formula	functional	result
Al(EtCp) adsorbed on Al/Ru-terminated RuAl(110)	rev-vdW-DF2	zero-point energy change on adsorption 0.01 eV; net Bader charge on the adsorbate 0.93 e; work function change on adsorption (one adsorbate per 1.01 nm²) -0.84 eV; highest harmonic wavenumber of the adsorbate 3156 cm-1
AlH₂(CH₃) on Al-terminated Ni₂Al₃(101̄1)	rev-vdW-DF2	zero-point energy change on adsorption 0.06 eV; net Bader charge on the adsorbate -0.96 e; work function change on adsorption (one adsorbate per 1.21 nm²) 0.25 eV; highest harmonic wavenumber of the adsorbate 3026 cm-1
CH₃ on the Mo/Si-terminated (110) surface of tetragonal MoSi₂	rev-vdW-DF2	zero-point energy change on adsorption 0.14 eV; net Bader charge on the adsorbate -0.67 e; work function change on adsorption (one adsorbate per 1.25 nm²) -0.17 eV; highest harmonic wavenumber of the adsorbate 3008 cm-1
cyclo-C(CH₂CH₃)CH₂CH₂CH₂CH/CoSi₂(110) (Co/Si termination)	rev-vdW-DF2	zero-point energy change on adsorption 0.02 eV; net Bader charge on the adsorbate -1.16 e; work function change on adsorption (one adsorbate per 1.21 nm²) -0.52 eV; highest harmonic wavenumber of the adsorbate 3008 cm-1
I atom adsorbed on the Pt(111) surface	rev-vdW-DF2	zero-point energy change on adsorption 0.02 eV; net Bader charge on the adsorbate 0.18 e; work function change on adsorption (one adsorbate per 1.29 nm²) -0.44 eV; highest harmonic wavenumber of the adsorbate 124 cm-1